{"formula": "trigonal ZrSnS3Se", "sg": "P3m1", "xc": "BEEF-vdW", "volume [A^3/atom]": 26.1}
{"formula": "orthorhombic ZnMg3SeTeS2", "sg": "Pmm2", "xc": "PBEsol", "me* [m0]": 0.21}
{"formula": "LuVN2", "sg": "P63/mmc", "xc": "HSE06", "lowest zone-center optical phonon frequency (negative if imaginary) [cm^-1]": 80.69}
{"formula": "trigonal CuAuTe2", "sg": "P3m1", "xc": "HSE06", "calculated bandgap energy [eV]": 0.00}
{"formula": "trigonal KInO2", "sg": "P-3m1", "xc": "PBEsol", "polarization-averaged long-wavelength refractive index": 1.973, "birefringence Δn (ne − no)": -0.149}
{"formula": "monoclinic FeHCl6", "sg": "C2/m", "case": "pressurized to 2 GPa", "xc": "HSE06", "calculated bandgap energy [eV]": 0.43}
{"formula": "orthorhombic VMo", "sg": "Cmmm", "xc": "PBEsol", "volume [A^3/atom]": 14.1}
{"formula": "Nd2AuZnSi2", "sg": "P-6m2", "case": "at 4 GPa", "xc": "PBEsol", "lattice parameter a [Å]": 4.222, "length of lattice vector c [Å]": 7.804, "ρ [g/cm^3]": 8.365, "average nearest-neighbor distance ⟨dNN⟩ [Å]": 2.662, "shortest Si–neighbor distance in the first coordination shell [Å]": 2.438, "longest Si–neighbour distance in the first coordination sphere [Å]": 2.438}
{"formula": "hexagonal Zr4C2SbP", "sg": "P-6m2", "xc": "PBEsol", "density of states within about 0.2 eV of the Fermi energy [states/eV per atom]": 0.449, "Voigt–Reuss–Hill shear modulus [GPa]": 88.49, "Young's modulus (Voigt–Reuss–Hill average) [GPa]": 224.5, "C11 [GPa]": 243.0, "C12 [GPa]": 113.8, "C13 [GPa]": 112.2}
{"formula": "orthorhombic InAl2P3", "sg": "Pmn21", "case": "at the lattice parameters of InAl2As3", "xc": "HSE06", "calculated minimum direct energy gap [eV]": 2.054}
{"formula": "monoclinic In3GaSe3S", "sg": "Cm", "xc": "HSE06+D3(BJ)", "remark": "without LO-TO splitting", "highest-frequency Γ mode without LO–TO splitting [cm^-1]": 298}
{"formula": "cubic K2AuI", "sg": "Fm-3m", "xc": "r2SCAN", "me* [m0]": 0.43}
{"formula": "orthorhombic Zr2TiC3", "sg": "Immm", "xc": "PBEsol", "enthalpy of formation [eV/atom]": -0.87}
{"formula": "orthorhombic Cu2GeSTe2", "sg": "Imm2", "xc": "r2SCAN", "density of states within about 0.2 eV of the Fermi energy [states/eV per atom]": 0.256}
{"formula": "FeAu7", "sg": "Fm-3m", "xc": "BEEF-vdW", "remark": "not the ground state", "volume [A^3/atom]": 18.1}
{"formula": "monoclinic LuSc2S4", "sg": "C2/m", "xc": "r²SCAN+SOC", "enthalpy of formation [eV/atom]": -2.28}
{"formula": "TaSe2H", "sg": "R3m", "xc": "LDA", "bulk modulus [GPa]": 56}
{"formula": "cubic Hf4CF3", "sg": "Pm-3m", "xc": "r2SCAN", "volume [A^3/atom]": 13.5}
{"formula": "tetragonal ScTaAg", "sg": "P4/nmm", "xc": "PBEsol", "lowest zone-center optical phonon frequency (negative if imaginary) [cm^-1]": 74.27, "300 K lattice-scattering resistivity in the basal plane [μΩ-cm]": 23.48, "phonon-limited resistivity along the c axis at room temperature [μΩ-cm]": 28.43, "total EPC strength λ": 0.372, "electron mean free path at room temperature [nm]": 7.321}
{"formula": "tetragonal Ba4Ca2HfO8", "sg": "I4/mmm", "xc": "r2SCAN", "remark": "doubtful: the cell and its end members may not have kept one structure", "Ba6HfO8–Ca6HfO8 mixing energy (Fm-3m endmembers as reference) [meV/atom]": 122.2}
{"formula": "tetragonal MgZn2O3", "sg": "I-4m2", "case": "pressurized to 10 GPa", "xc": "r2SCAN", "lattice parameter a [Å]": 3.182, "length of lattice vector c [Å]": 13.19, "ρ [g/cm^3]": 5.051, "average nearest-neighbor distance ⟨dNN⟩ [Å]": 1.929, "shortest Zn–neighbor distance in the first coordination shell [Å]": 1.940, "longest Zn–neighbour distance in the first coordination sphere [Å]": 1.942}
{"formula": "orthorhombic OsNO2F6", "sg": "Cmmm", "case": "pressurized to 6 GPa", "xc": "optB88-vdW", "remark": "doubtful: differences from other cells or methods may come from unequal k-meshes, smearings or other settings", "largest atomic spin magnetic moment [μ_B]": 2.154}
{"formula": "trigonal K3LuTa2O8", "sg": "P-3m1", "xc": "HSE06+BSE", "remark": "doubtful", "lowest direct exciton binding energy [eV]": 1.462, "lowest optically allowed excitonic transition energy [eV]": 4.517, "refractive index at 589 nm including excitonic effects": 1.845}
{"formula": "rutile HfO2", "sg": "P42/mnm", "case": "-2% biaxial strain in the (001) plane", "xc": "PET-OMat-S (machine-learned potential)", "strain-induced change in total energy [meV/atom]": 11.81, "average in-plane stress (tensile positive) [GPa]": -7.599}